formula, symmetry, method, enthalpy of formation [eV/atom]
BaNi, P63/mmc, PBE, 0.0
Y3O4Cl, P4/mmm, r2SCAN, -3.5